formula  case  theory  remark  result
H-covered Si(001)-2×1 with unrebonded SB steps  reaction SiCl2(g) + H* → SiHCl2* (insertion in a surface bond) at a surface Si atom at a step's edge, 4.73 nm² cell  transition-state theory on rev-vdW-DF2//r2SCAN+rVV10  not checked against measurements  log10 k_ads→TS (k in s⁻¹) at 800 °C 8.8; log10 k_ads→TS (k in s⁻¹) at 1000 °C 9.3
hydroxylated α-cristobalite SiO2(101) surface with a single-silanol density of 4.9 OH/nm²  etch step (*CH2)2(*O)SiF + HF(g) + HF(g) → (*CH2)(*O)SiF2 + *CH3 + HF(g) (HF breaking the Si-C back bond, with a second HF as the proton's relay; CH2 in place of two of the site's O neighbours), in-plane supercell area: 1.63 nm2  transition-state theory on ωB97M-V//r2SCAN+rVV10 with a CCSD(T) cluster correction  r2SCAN+rVV10 missed its lab check on barriers  log10 k_ads→TS (s⁻¹) at 25 °C, adsorbed state as reactant -34.3; log10 k_ads→TS (s⁻¹) at 250 °C, adsorbed state as reactant -14.3; log10 k_ads→TS (s⁻¹) at 600 °C, adsorbed state as reactant -3.7
(2×1)-reconstructed Si0.5Ge0.5(100) surface with each dimer atom capped by a single hydrogen atom  reaction Si-H* + Hf(NMe2)4 → Si-Hf(NMe2)3* + HNMe2 (ligand exchange on a hydrogen-ended surface), 1.22 nm² simulation cell  transition-state theory on ωB97M-V//r2SCAN+rVV10  not checked against measurements; a lower path may exist; one random arrangement of the alloy  log10 k_ads→TS (k in s⁻¹) at 100 °C 2.4; log10 k_ads→TS (k in s⁻¹) at 200 °C 4.6; log10 k_ads→TS (k in s⁻¹) at 300 °C 6.1; log10 k_ads→TS (k in s⁻¹) at 400 °C 7.1
hydroxylated monoclinic HfO2(-111) with 2.3 terminal and 2.3 bridging OH/nm²  reaction O-H* + AlMe3 → O-AlMe2* + CH4 (first ligand exchange), 1.31 nm² simulation cell  transition-state theory on ωB97M-V//r2SCAN+rVV10  r2SCAN+rVV10 missed its lab check on barriers  log10 k_ads→TS (k in s⁻¹) at 100 °C 4.9; log10 k_ads→TS (k in s⁻¹) at 200 °C 6.7; log10 k_ads→TS (k in s⁻¹) at 300 °C 7.9; log10 k_ads→TS (k in s⁻¹) at 400 °C 8.7
β-Si3N4(0001) terminated with 6.0 NH2 and 6.0 NH groups per nm²  reaction N-SiH2(NHtBu)* + NH3 → N-SiH2(NH2)* + tBuNH2 (co-reactant's ligand exchange; following N-H* + SiH2(NHtBu)2 → N-SiH2(NHtBu)* + tBuNH2; the grafted Si is bonded to one NH of the surface), 1.50 nm² simulation cell  transition-state theory on ωB97M-V//r2SCAN+rVV10  r2SCAN+rVV10 missed its lab check on barriers  log10 k_ads→TS (k in s⁻¹) at 300 °C -1.7; log10 k_ads→TS (k in s⁻¹) at 400 °C 0.2
hydroxylated α-Al2O3 substrate, (0001) face, bridging OH site density 15.3 nm⁻²  reaction O-H* + RuCp2 → O-Ru(C5H5)* + CpH (first ligand exchange), 1.37 nm² simulation cell  transition-state theory on ωB97M-V//r2SCAN+rVV10  r2SCAN+rVV10 missed its lab check on barriers; a lower path may exist  log10 k_ads→TS (k in s⁻¹) at 100 °C -37.5; log10 k_ads→TS (k in s⁻¹) at 200 °C -26.8; log10 k_ads→TS (k in s⁻¹) at 300 °C -19.9; log10 k_ads→TS (k in s⁻¹) at 400 °C -15.0
clean Si0.75Ge0.25(001)-(2×1), coherently strained to the Si lattice constant (−1.0%)  reaction PH3(g) → PH2* + H* (dissociative adsorption; PH2 goes to the Si atom and H to the Ge atom) at the two atoms of one dimer (bare Si and bare Ge), 2.36 nm² simulation cell  transition-state theory on r2SCAN+rVV10  this method missed its lab check on barriers; one random arrangement of the alloy  log10 k_ads→TS (k in s⁻¹) at 1000 °C 9.4